Formula	Symmetry	Case	Method	Remark	Result
gas-phase reaction Ru(cyclo[CHCHCHCHN])(EtCp) + SiH(OSiH3)3 → RuH(cyclo[CHCHCHCHN]) + Si(OSiH3)3(cyclo[C(CH2CH3)CHCHCHCH])	-	second reactant: a molecular model of a hydride; surface modeled: silica	ωB97M-V//ωB97X-D3(BJ)	-	Eckart tunneling coefficient of the highest-lying transition state at 100 °C 1; Eckart tunneling coefficient of the highest-lying transition state at 200 °C 1; Eckart tunneling coefficient of the highest-lying transition state at 300 °C 1; Eckart tunneling coefficient of the highest-lying transition state at 400 °C 1
β-Si3N4(0001) (NH2: 6.0/nm², NH: 6.0/nm²)	-	reaction Si-N-H* + Ti(NMe2)4 → Si-N-Ti(NMe2)3* + HNMe2 (next cycle's ligand exchange; following N-H* + SiCl4 → N-SiCl3* + HCl and then N-SiCl3* + NH3 → N-SiCl2(NH2)* + HCl and then N-SiCl2(NH2)* + NH3 → N-SiCl(NH2)2* + HCl and then N-SiCl(NH2)2* + NH3 → N-Si(NH2)3* + HCl; the grafted Si is bonded to one NH of the surface), 1.50 nm² cell	HSE06-D3(BJ)//r²SCAN+rVV10 with a ωB97M-V cluster correction	r2SCAN+rVV10 missed its lab check on barriers	E(TS) − E(adsorbed reactants) 0.80 eV; barrier height measured from the separated reactants 0.05 eV; ΔE‡_rev (adsorbed products → TS) 0.42 eV
Ti(CH3CH(CH3)O)4(ads) → Ti(CH3CH(CH3)O)3(ads) + CH3CH(CH3)O(ads) on C54-TiSi2(111) (Si termination) precovered with 13.2 H atoms per nm²	-	1.82 nm² cell	rev-vdW-DF2	this method missed its lab check on clean surfaces' barriers; the layer has a lower arrangement that the search missed; the saddle has no imaginary mode on a rigid slab; the surface itself rearranges; the search may have missed a lower arrangement of the layer; may include a further rebuilding of the surface; it binds differently on the clean surface	coverage-induced shift of the transition-state energy from its clean-surface value, both relative to the gas phase 0.03 eV
gallium antimonide	F-43m	under a constant hydrostatic pressure of 4 GPa, in shear on (111) along [11-2], other stresses relaxed, stress and strain counted from the hydrostatic state	r²SCAN	-	min. Ga-Sb distance at max. stress (neighbors defined at zero strain) 2.59 Å; maximum Ga–Sb bond length at peak stress (bonds as defined in the unstrained crystal) 2.64 Å
(101) surface of α-cristobalite SiO2 with 4.9 Q³ silanols/nm²	-	band of the C-H stretch of CH bonded to two C and Ru (5 modes per cell) at the reacting site before the step O-Ru(C5H5)* + HCOOH → O-Ru(O2CH)* + CpH (earlier: RuCp2 binds at O-H and loses Cp as CpH), 1.6 nm² cell	r²SCAN+rVV10	-	mean internuclear distance r of the bonds taking part in the stretch 1.081 Å; longitudinal interatomic force constant (Cartesian IFC) of the bond 33.7 eV/Å²
InSb (F-43m) with Sn on 6.25% of the In sites (9.0×10²⁰ cm⁻³)	-	periodic array of neutral dopants, at the undoped r2SCAN+rVV10 lattice, no spin-orbit coupling	r²SCAN	the same calculation in HSE06 missed its lab check	band-filling shift of the absorption edge for as many electrons in the rigid bands of the dopant-free host 1.156 eV; optical effective mass m*_opt from rigidly filling the undoped host's conduction band with as many electrons 0.205 m0; bare plasma frequency ωp of the pristine host under rigid-band n-type doping to the same carrier density 2.46 eV
solid Pt(C8H8F6NO2)2 (C8H8F6NO2 has SMILES COCCN=C(C=C([O-])C(F)(F)F)C(F)(F)F)	-	molecular crystal, space group P-1, 2 formula units per primitive cell, hypothetical packing copied from the Pd analogue, an ordered model of a disordered crystal	rev-vdW-DF2	this method missed its lab check on differences between like compounds	zero-point energy change on sublimation -4.5 kJ mol⁻¹
non-crystalline Ga-Zn oxide of metal composition Ga:Zn = 2:1	-	O atom (bonded to 3 Ga; 2.75 Å from the defect) at an O vacancy holding one H (charge -1; as H on metal; the missing O was bonded to 3 Ga; nearest metals Ga at 1.7 Å, Ga at 1.8 Å, Ga at 2.2 Å, Zn at 2.9 Å and Ga at 3.1 Å)	LAK on r²SCAN geometries	such values missed their lab check; a learned potential made the glass; metals trap two of the electrons	¹⁷O C_Q 5.53 MHz
bare TiN(111), ending in Ti	-	Ru atom (bonded to 3 Ti of the surface) of reacted RuO4 (split into Ru (on Ti) and 4 × O (on Ti)), coverage 1.08 per nm²	RPBE ΔSCF on r²SCAN+rVV10 geometries	not checked against measurements; other products may be lower; less sure for a transition metal in a compound	shift in Ru 3d5/2 core ionisation energy (binding energy plus adsorbate-free surface work function) relative to ruthenium attached to 4 O in RuO4 gas -11.55 eV
Ti(CH3)2* + H* → Ti(CH3)* + CH4* step on the (0001) surface of Ti5Si3 with mixed Si/Ti termination	-	-	r²SCAN+rVV10//rev-vdW-DF2	the same calculation in rev-vdW-DF2 missed its lab check; run without spin, with rev-vdW-DF2's change with spin added; the program warned about an electronic state; only an estimate, as no saddle converged	transition-state energy relative to the separately adsorbed reactants 2.07 eV
SrRuO3/t-PbTiO3 (P4mm)/SrRuO3 (001) junction with SrO-terminated electrodes at zero bias (short circuit)	-	17 cation planes thick, ending in TiO2, cubic perovskite SrRuO3 strained to fit the film, abrupt single-domain model, with Nb in place of all the outermost cations at its top interface, polarized away from the top interface, reached by spontaneous reversal from the opposite polarity	spin-polarized r²SCAN+rVV10 on geometries relaxed without spin	the same calculation in HSE06 missed its lab check; sensitive to the k-mesh; carriers spilled into the film in r2SCAN+rVV10, so barriers and fields reflect a pinned band edge, not the interface; electrons in the film probably pin an interface's barrier	n-type Schottky barrier with polarisation pointing away from the interface 0.28 eV; electron barrier height for polarization directed toward the interface -0.30 eV; p-type SBH (polarization away from the interface) 1.72 eV; Φp (P pointing toward the interface) 2.30 eV
GaN(10-10) with NH2 singly capping each uppermost Ga and H singly capping each uppermost N, 1.0 NH2 per nm² of which are substituted by Cl	-	0.99 nm² cell	r²SCAN+rVV10	-	vacuum potential energy step change from the unmodified surface, relative to the deep-slab potential 0.42 eV